Computed values

Within r2SCAN meta-GGA, Sc6MgZr3 [P21/m] is found to have a site moments (Mg) of 0.04 μB.

Rb2MgU2Se6 [C2/m] was studied in r2SCAN+rVV10, where its plasma frequency equals 0.49 eV, its rms Fermi velocity equals 1.17 ×10⁵ m/s, its resistivity times mean free path equals 258 ×10⁻¹⁶ Ω m², its lowest plasma frequency equals 0.03 eV, its highest plasma frequency equals 0.82 eV and its resistivity times mean free path along best axis equals 94.3 ×10⁻¹⁶ Ω m².

Within r2SCAN meta-GGA, Ru2AlSn [Fm-3m] is found to have a mean Bader basin volume (Ru) of 19.4 Å³, a mean Bader basin volume (Al) of 5.8 Å³ and a mean Bader basin volume (Sn) of 14.5 Å³.

Within r2SCAN meta-GGA, Mg4Zn3 [P6/mmm] is found to have a permittivity at 633 nm (ε1) of -35 and a permittivity at 633 nm (ε2) of 24.

Within r2SCAN meta-GGA, TmRh2Si2 [I4/mmm] is found to have an electrons per atom (filled shells, Tm 5d) of 2.1, a band centre from the Fermi level (filled shells, Tm 5d) of -3.11 eV, an electrons per atom (filled shells, Rh 4d) of 8.4, a band centre from the Fermi level (filled shells, Rh 4d) of -3.53 eV, an electrons per atom (filled shells, Si 3p) of 2.8 and a band centre from the Fermi level (filled shells, Si 3p) of -4.16 eV.

Within r2SCAN meta-GGA, the 119Sn Mössbauer spectrum of Ti5Sn2C3 [R-3m] is found to have an isomer shift against CaSnO3 or SnO2 (Sn) of 2.04 mm/s, a quadrupole splitting (Sn) of 2.43 mm/s, a field gradient Vzz (Sn) of -29.3 ×10²¹ V/m² and a field gradient's asymmetry (Sn) of 0.00.

Within r2SCAN meta-GGA, half-Heusler ZrPtSn is found to have a mean Bader basin volume (Zr) of 14.8 Å³, a mean Bader basin volume (Pt) of 27.0 Å³ and a mean Bader basin volume (Sn) of 23.1 Å³.

Within r2SCAN meta-GGA, Hf3Ru [Immm] is found to have an interband ε2 (3 eV) of 17 and an interband ε2 (5 eV) of 12.

YPd5Ga [P4/mmm] was studied in r2SCAN meta-GGA, where its interband ε2 (0.5 eV) equals 14, its interband ε2 (0.75 eV) equals 28, its interband ε2 (1 eV) equals 23, its interband ε2 (1.25 eV) equals 13, its interband ε2 (1.5 eV) equals 12 and its interband ε2 (2 eV) equals 22.

Within r2SCAN+rVV10 shifted to the HSE06 gap, C18H28CuF2N4O6 [P-1] is found to have a refractive index at long wavelengths of 1.63, an electronic permittivity of 2.65, a refractive index at 589 nm of 1.65, a birefringence at long wavelengths of 0.242, a birefringence at 589 nm of 0.266 and a Abbe number of 37.

Within HSE06 hybrid DFT, Rb3Y2InS6 [C2/m] is found to have a theoretical least direct gap of 3.16 eV and a theoretical band gap with spin-orbit coupling of 2.98 eV.

Within r2SCAN meta-GGA, NiRh5Zn4 [P4/mmm] is found to have an interband ε2 (3 eV) of 12 and an interband ε2 (5 eV) of 4.6.

Within r2SCAN meta-GGA, LaAmZr2O7 [Imma] is found to have a magnetisation of 0.45 T.

Ni2RhB [Cmcm] was studied in r2SCAN meta-GGA, where its elastic constant (C44) equals 66.1 GPa, its elastic constant (C55) equals 136 GPa and its elastic constant (C66) equals 118 GPa.

La2Ni3ZnGe4 [P-4m2] was studied in r2SCAN meta-GGA, where its states at the Fermi level per eV per atom of its element (La 5d) equals 0.48, its states at the Fermi level per eV per atom of its element (La 4f) equals 0.086, its states at the Fermi level per eV per atom of its element (Ni 3d) equals 0.52, its states at the Fermi level per eV per atom of its element (Zn 3d) equals 0.013, its states at the Fermi level per eV per atom of its element (Ge 4s) equals 0.042 and its states at the Fermi level per eV per atom of its element (Ge 4p) equals 0.30.

Mg2InSbO6 [R3] was studied in r2SCAN meta-GGA, where its elastic constant (C15) equals -4.7 GPa.

Within r2SCAN+rVV10 shifted to the HSE06 gap, Pu2Br2Cl3 [C2/m] is found to have a refractive index at long wavelengths of 2.78, an electronic permittivity of 7.71, a refractive index at 589 nm of 2.14, a birefringence at long wavelengths of 1.342, a birefringence at 589 nm of 0.490 and an onset of direct absorption at 1 per μm of 0.71 eV.

NiAu6Zn2 [C2/m] was studied in r2SCAN meta-GGA, where its field gradient Vzz (Ni) equals -1.63 ×10²¹ V/m², its field gradient's asymmetry (Ni) equals 0.63, its quadrupole coupling size (Ni) equals 6.37 MHz, its highest NQR line (Ni) equals 3.39 MHz, its field gradient Vzz (Zn) equals -0.44 ×10²¹ V/m² and its field gradient's asymmetry (Zn) equals 0.68.

La2Pt2O7 [Fd-3m] was studied in HSE06 hybrid DFT, where its theoretical band gap equals 2.50 eV.

BaLu6Ge7O24 [P21/m] was studied in r2SCAN meta-GGA, where its electron density of states mass equals 0.43 m_e, its effective density of conduction states at 300 K equals 7e+18 per cm³, its distance to the next conduction band equals 0.05 eV, its hole mass equals 11 m_e, its hole density of states mass equals 9.4 m_e and its effective density of valence states at 300 K equals 7.3e+20 per cm³.

CeRh2Si [Cmcm] was studied in r2SCAN meta-GGA, where its net magnetic moment equals 0.20 μB per atom.

Within r2SCAN meta-GGA, Ni3Al7 [Im-3m] is found to have a plasma frequency of 4.08 eV, a rms Fermi velocity of 5.74 ×10⁵ m/s and a resistivity times mean free path of 18.3 ×10⁻¹⁶ Ω m².

Within r2SCAN meta-GGA, Pd7InBi2As2 [C2/m] is found to have a quadrupole coupling size (As) of 49.2 MHz and a highest NQR line (As) of 24.6 MHz.

Within HSE06 hybrid DFT, Ag2ZnSn [P4/mmm] is found to have a theoretical band gap of 0.00 eV.

Li2GdYF8 [I-4] was studied in r2SCAN meta-GGA, where its other spins edge below the valence band top equals 0.37 eV and its other spins edge above the conduction band bottom equals 1.78 eV.

Within r2SCAN meta-GGA, ScRu5Al4 [P4/mmm] is found to have a volume of 13.9 Å³ per atom.

Hf2Co3Ni [R-3m] was studied in r2SCAN meta-GGA, where its electrons per atom (filled shells, Hf 5d) equals 3.2, its band centre from the Fermi level (filled shells, Hf 5d) equals -2.83 eV, its electrons per atom (filled shells, Co 3d) equals 7.8, its band centre from the Fermi level (filled shells, Co 3d) equals -2.70 eV, its electrons per atom (filled shells, Ni 3d) equals 8.8 and its band centre from the Fermi level (filled shells, Ni 3d) equals -2.37 eV.

Within r2SCAN+rVV10, KAg2Zn2Cl7 [R32] is found to have a mean Bader basin volume (K) of 20.8 Å³, a mean Bader basin volume (Ag) of 27.3 Å³, a mean Bader basin volume (Zn) of 12.5 Å³ and a mean Bader basin volume (Cl) of 33.4 Å³.

YVSe2S2 [P-1] was studied in r2SCAN+rVV10, where its shear modulus equals 10.6 GPa, its Young's modulus equals 27.3 GPa, its Poisson ratio equals 0.28, its density equals 3.91 g/cm³, its hydrostatic bulk modulus equals 19.3 GPa and its universal anisotropy index equals 2.0.

Within r2SCAN meta-GGA, MgCuAl3 [P21/m] is found to have a unscreened plasma energy of free electrons of 6.56 eV, a least unscreened plasma energy over polarisations of 5.58 eV, a lowest plasmon of 14.92 eV, a plasmonic quality −ε1/ε2 at 633 nm of 1.1, a sunlight absorbed by an opaque piece of 19 % and a daylight through a 10 nm film of 11 %.

BaPt [Cmcm] was studied in r2SCAN meta-GGA, where its shear modulus equals 17.9 GPa, its Young's modulus equals 47.7 GPa, its Poisson ratio equals 0.33, its density equals 9.33 g/cm³, its hydrostatic bulk modulus equals 46.5 GPa and its universal anisotropy index equals 0.14.

Sr3Ga2Si4 [C2/m] was studied in r2SCAN meta-GGA, where its field gradient Vzz (Ga) equals 6.27 ×10²¹ V/m², its field gradient's asymmetry (Ga) equals 0.99, its quadrupole coupling size (Ga) equals 25.9 MHz and its highest NQR line (Ga) equals 14.9 MHz.